{"formula": "β-LiAsSe2", "case": "V(Se), site 4a at 0.01 0.26 0.52", "xc": "DD-RSH-CAM", "remark": "further charges may be stable", "(2+/+) level relative to the valence band maximum [eV]": 0.62, "(2+/+) level's depth below the conduction band minimum [eV]": 0.77}
{"formula": "Y5Cu2Ga", "sg": "No. 140", "xc": "r2SCAN meta-GGA", "modulus of the gallium nuclear quadrupole coupling e²Qq/h [MHz]": 7.27, "highest Ga NQR frequency [MHz]": 3.63}
{"formula": "RbGeIO6", "sg": "No. 149", "xc": "r2SCAN meta-GGA", "rms vibrational amplitude of rubidium in the c direction at 298 K [Å]": 0.104, "u_rms of Rb perpendicular to c at 298 K [Å]": 0.143, "rms vibrational amplitude of germanium in the c direction at 298 K [Å]": 0.099, "u_rms of Ge perpendicular to c at 298 K [Å]": 0.066, "rms vibrational amplitude of iodine in the c direction at 298 K [Å]": 0.091, "u_rms of I perpendicular to c at 298 K [Å]": 0.062}
{"formula": "La3ZnAlS7", "sg": "No. 173", "case": "negative charge carriers (e⁻)", "xc": "r2SCAN+SOC", "S (300 K, doping 1e+21 cm⁻³) [μV K⁻¹]": -40}
{"formula": "HfTi2AuC", "sg": "No. 123", "case": "197Au Mössbauer spectrum", "xc": "r2SCAN meta-GGA", "Au quadrupole splitting [mm/s]": 0.25, "V_zz(Au) [×10²¹ V/m²]": 2.33, "asymmetry parameter of the electric field gradient at Au": 0.00}
{"formula": "LaCo2Sb2", "sg": "No. 129", "xc": "r2SCAN+SOC", "magnetocrystalline anisotropy constant [MJ/m³]": -0.13, "magnetocrystalline energy [meV per magnetic atom]": -0.078}
{"formula": "Mn4Ni5Zn", "sg": "P4/mmm", "xc": "r2SCAN+SOC", "magnetocrystalline anisotropy constant [MJ/m³]": -0.034, "magnetocrystalline energy [meV per magnetic atom]": -0.0029}
{"formula": "BaRhZn", "sg": "No. 129", "xc": "r2SCAN meta-GGA", "distance between the nearest rhodium and zinc atoms [Å]": 2.51, "distance between the nearest barium and rhodium atoms [Å]": 3.25}
{"formula": "tetragonal TlInSe2(110) covered by cubic NdB6(111)", "xc": "r2SCAN+rVV10 with HSE06 band edges", "remark": "this method failed a lab check: a barrier's change between two metals on one substrate; 4f levels left out", "electron Schottky barrier [eV]": 0.17}
{"formula": "Ca6GaN5", "sg": "P63/mcm", "case": "Fe on Ga's site", "xc": "r2SCAN with HSE06 band edges", "remark": "further charges may be stable", "(2+/+) level relative to the valence band maximum [eV]": 0.13}
{"formula": "Ca11(CN2)2N6", "sg": "No. 136", "case": "at 300 K", "xc": "r2SCAN meta-GGA", "lattice thermal conductivity along the a axis [W/(m·K)]": 1.4, "lattice thermal conductivity along [010] [W/(m·K)]": 1.4}
{"formula": "Cd2PbAs2", "sg": "No. 164", "xc": "r2SCAN+rVV10", "N(E_F) with SOC [per eV per atom]": 0.014}